DFT results

[r2SCAN+rVV10 with HSE06 band edges] BeTe(110) [F-43m]/Si(110) [Fd-3m] stack: valence offset (film less substrate) = -0.33 eV